DFT results

aqueous cleavage of the Si-Sb bond of SiH2(OH)-SbH2 (a cluster model of antimony-doped silicon) by F⁻ with NH4⁺, 3 additional explicit water molecules, 1 M preassociated etchant, associative pathway
functional: r2SCAN-D4/SMD//B3LYP-D4
remark: this method missed its lab check; in ωB97M-V/SMD it lies below a neighboring minimum, so is no barrier from that side
ΔG(isolated reactants → transition state 2) for cleavage of the Si–Sb bond at 25 °C: 21.3 kJ mol⁻¹

wurtzite AlN co-doped with Mg (8.33% of cation sites) and Hf (8.33% of cation sites), biaxially strained (-2%) (0001) film, single Al₄₀Mg₄Hf₄N₄₈ SQS, coherent polarization reversal through the layered hexagonal phase
functional: PBEsol
remark: the same calculation in r2SCAN+rVV10 missed its lab check; real films switch at far lower fields
intrinsic coercive field from the maximum slope of the switching path, forward: 35.7 MV/cm
intrinsic coercive field from the maximum slope of the switching path, backward: 34.9 MV/cm

reaction SiH3CH3* → CH3* + SiH3* on Si-terminated CoSi2(111) precovered with 3.4 (EtCp) per nm², in-plane cell area 1.49 nm²
functional: RPBE//rev-vdW-DF2
remark: the layer has a lower arrangement that the search missed; only an estimate, as no saddle converged; the clean surface's cell may differ in width
ΔEa,app (covered − clean), with gas-phase reference states: 1.95 eV

transition state of the gas-phase ligand exchange Rh(acac)(cod) + AlCl3 → Rh(cod)Cl + Al(acac)Cl2, singlet path, step 2 of 2; acac: acetylacetonate, cod: 1,5-cyclooctadiene
functional: ωB97X-D3(BJ)
Al-O bond distance (bond that forms during the reaction): 1.85 Å
Mayer bond index of the Al-O bond that the reaction creates: 1.21

Mn diffusion in Ru (bulk)
functional: r2SCAN
remark: this method missed its lab check
diffusion activation energy Q, including any defect formation: 4.98 eV

amorphous 1:2:1 indium-gallium-zinc oxide, Ga atom (bonded to 4 O; 3.13 Å from the defect) at an O vacancy (charge 0; the missing O was bonded to 1 In and 2 Ga; nearest metals Ga at 1.5 Å, Ga at 1.6 Å, In at 2.3 Å, Zn at 2.9 Å and Zn at 2.9 Å)
functional: HSE06 on r2SCAN geometries
remark: such values missed their lab check; a learned potential made the glass
⁷¹Ga C_Q: -8.3 MHz

wurtzite aluminum nitride (P6₃mc, #186), Ti-on-Al substitution next to an Y-on-Al substitution, charge -1, spin 1, about Cs symmetry, nucleus: Al with 4 N at 1.81 to 1.92 Å, 3.32 Å from the atom with the most spin, mean of 2 alike
functional: PBEsol on HSE06 geometries
site spin magnetisation (Voronoi-cell integration): 0.014 electrons

low quartz (silica), As-on-Si substitution next to a Ga-on-Si substitution, charge -1, spin 1/2, about C1 symmetry, nucleus: O with 1 Si at 1.62 Å and 1 As at 1.84 Å, 1.84 Å from the atom with the most spin
functional: r2SCAN on HSE06 geometries
remark: this charge is never the stable one
electric quadrupole interaction constant eQV_zz/h of O-17: -5.52 MHz
site spin magnetisation (Voronoi-cell integration): 0.236 electrons

aluminum substituted on an Mo site at the coincidence interface of tetragonal MoSi₂(110) with Si-terminated 3C-polytype SiC(111), 1 solute per 0.71 nm², 4:9 surface unit cell match, twist angle 0.1°, SiC strain -2% and -2.3%
functional: PBEsol
remark: the same calculation in r2SCAN missed its lab check; an idealized interface, with no sites tried inside the SiC; includes a transfer of charge that parted faces wouldn't have
Rice-Wang strengthening energy per solute atom (positive = strengthening, negative = embrittling), solute remaining on the SiC surface: -1.38 eV

Al(N(CH3)2)Cl adsorbed on Al/Cu-terminated η2-CuAl(001) (axes b < c < a)
functional: RPBE//rev-vdW-DF2
remark: the same calculation in rev-vdW-DF2 missed its lab check
formation energy w.r.t. Al(s) + CH₄(g) + NH₃(g) + HCl(g) + H₂(g): 0.04 eV

SiHCH₃* dissociation to SiCH₃* and H* on C54-phase TiSi₂(131) with mixed Si/Ti termination (indexed with a < b < c)
functional: harmonic transition-state theory on r2SCAN+rVV10//rev-vdW-DF2
remark: the same calculation in rev-vdW-DF2 missed its lab check on barriers
log10 of the forward rate constant in s⁻¹ at 200 °C: 9.9
log10 of the forward rate constant in s⁻¹ at 300 °C: 10.5
log10 of the forward rate constant in s⁻¹ at 400 °C: 11.0
log10 of the reverse rate constant in s⁻¹ at 300 °C, per site at unit coverages: 11.0

theta-TaN(0001) terminated by Ta, ordered monolayer of the amine C8H19N (R-NH2 → RNH2*, R = octyl)
functional: r2SCAN+rVV10 on rev-vdW-DF2 geometries
remark: not checked against measurements; the uncoated surface has a lower, rebuilt form; a small difference, which magnifies errors
reaction energy ΔEr per molecule inserted into the monolayer (from 3.84 to 4.48 molecules/nm², negative if downhill): -1.4 eV
reaction energy ΔEr per molecule inserted into the monolayer (from 4.48 to 5.38 molecules/nm², negative if downhill): -1.1 eV